Computed values

magnesium tantalum nitride MgTa4N3 (P-1) / r²SCAN / crystallographic density D_x: 13.07 g/cc / formation energy with respect to competing phases: 111 meV atom⁻¹ / energy of cohesion: 6.99 eV atom⁻¹ / Fermi-level density of states: 0.33 per eV per atom
HfTiReAl (F-43m) / r²SCAN / crystallographic density D_x: 10.89 g/cc / formation energy with respect to competing phases: 100 meV atom⁻¹ / energy of cohesion: 5.96 eV atom⁻¹ / Fermi-level density of states: 0.33 per eV per atom
magnesium vanadium oxide MgVO2 (I4_1/amd) / r²SCAN / crystallographic density D_x: 4.63 g/cc / formation energy with respect to competing phases: 32 meV atom⁻¹ / energy of cohesion: 5.60 eV atom⁻¹
strontium tantalum oxide Sr3Ta4O12 (Im-3) / r²SCAN / crystallographic density D_x: 7.68 g/cc / formation energy with respect to competing phases: 26 meV atom⁻¹ / energy of cohesion: 6.98 eV atom⁻¹ / Fermi-level density of states: 0.18 per eV per atom
LiHf3Re2 intermetallic (Fd-3m) / r²SCAN / crystallographic density D_x: 14.41 g/cc / formation energy with respect to competing phases: 215 meV atom⁻¹ / energy of cohesion: 5.99 eV atom⁻¹ / Fermi-level density of states: 0.87 per eV per atom
LuRu2Ga intermetallic (Fm-3m) / r²SCAN / crystallographic density D_x: 11.81 g/cc / formation energy with respect to competing phases: 138 meV atom⁻¹ / energy of cohesion: 5.27 eV atom⁻¹ / Fermi-level density of states: 1.24 per eV per atom
Nb3N2 (Pbcn) / r2SCAN+rVV10 / crystallographic density D_x: 8.26 g/cc / formation energy with respect to competing phases: 262 meV atom⁻¹ / energy of cohesion: 6.95 eV atom⁻¹ / Fermi-level density of states: 0.36 per eV per atom
scandium copper oxide Sc3CuO (Pm-3m) / r²SCAN / crystallographic density D_x: 4.41 g/cc / formation energy with respect to competing phases: 106 meV atom⁻¹ / energy of cohesion: 5.14 eV atom⁻¹ / Fermi-level density of states: 0.75 per eV per atom
Ho2Pt3Al9 intermetallic (Cmcm) / r²SCAN / crystallographic density D_x: 8.24 g/cc / formation energy with respect to competing phases: 41 meV atom⁻¹ / Fermi-level density of states: 0.33 per eV per atom
mercury aluminum telluride Hg4Al6Te13 (I-43m) / r2SCAN+rVV10 / crystallographic density D_x: 5.07 g/cc / formation energy with respect to competing phases: 194 meV atom⁻¹ / energy of cohesion: 2.76 eV atom⁻¹
HfTa3Ni2 intermetallic (P6/mmm) / r²SCAN / crystallographic density D_x: 13.19 g/cc / energy of cohesion: 6.41 eV atom⁻¹ / Fermi-level density of states: 1.009 per eV per atom
lanthanum titanium oxide La3Ti4O12 (Pmm2) / r²SCAN / crystallographic density D_x: 5.64 g/cc / formation energy with respect to competing phases: 24 meV atom⁻¹ / energy of cohesion: 6.96 eV atom⁻¹ / Fermi-level density of states: 0.28 per eV per atom
titanium tantalum carbide TiTaC (Pnma) / r²SCAN / crystallographic density D_x: 9.92 g/cc / formation energy with respect to competing phases: 10 meV atom⁻¹ / energy of cohesion: 7.48 eV atom⁻¹ / Fermi-level density of states: 0.48 per eV per atom
tantalum chromium germanide Ta2Cr3Ge (P6_3/mmc) / r²SCAN / crystallographic density D_x: 11.76 g/cc / formation energy with respect to competing phases: 34 meV atom⁻¹ / energy of cohesion: 5.20 eV atom⁻¹ / Fermi-level density of states: 0.31 per eV per atom
calcium-ferrite-type CaCo2O4 / r²SCAN / crystallographic density D_x: 5.66 g/cc / formation energy with respect to competing phases: 33 meV atom⁻¹ / energy of cohesion: 5.16 eV atom⁻¹
BaLaFe2O5 (P4/mmm) / r²SCAN / crystallographic density D_x: 6.36 g/cc / formation energy with respect to competing phases: 48 meV atom⁻¹ / energy of cohesion: 5.79 eV atom⁻¹
manganese titanium nitride MnTi3N4 (R-3m) / r²SCAN / crystallographic density D_x: 5.44 g/cc / energy of cohesion: 6.13 eV atom⁻¹ / Fermi-level density of states: 0.32 per eV per atom
K4InBr4Cl (I4/m) / r2SCAN+rVV10 / crystallographic density D_x: 3.04 g/cc / formation energy with respect to competing phases: 24 meV atom⁻¹ / energy of cohesion: 3.13 eV atom⁻¹
Ti4Tc2O (Fd-3m) / r²SCAN / crystallographic density D_x: 6.87 g/cc / formation energy with respect to competing phases: 107 meV atom⁻¹ / energy of cohesion: 5.92 eV atom⁻¹ / Fermi-level density of states: 0.52 per eV per atom
BiScHf2O8 (P2) / GGA-PBEsol / crystallographic density D_x: 8.28 g/cc
chromium nitride Cr3N2 (I4/mmm), spin-unpolarized / r2SCAN+rVV10 / crystallographic density D_x: 6.99 g/cc / energy of cohesion: 4.49 eV atom⁻¹ / Fermi-level density of states: 0.786 per eV per atom
Sr2Cd2SbAsF2 (P4mm) / r2SCAN+rVV10 / crystallographic density D_x: 5.99 g/cc / formation energy with respect to competing phases: 23 meV atom⁻¹ / energy of cohesion: 3.80 eV atom⁻¹
Ta3Re3Co2B (P-62m) / r²SCAN / crystallographic density D_x: 16.58 g/cc / formation energy with respect to competing phases: 150 meV atom⁻¹ / energy of cohesion: 7.20 eV atom⁻¹ / Fermi-level density of states: 0.54 per eV per atom
TiNb3V8B8C4 (Cmmm) / r²SCAN / crystallographic density D_x: 6.13 g/cc / energy of cohesion: 6.71 eV atom⁻¹ / Fermi-level density of states: 0.495 per eV per atom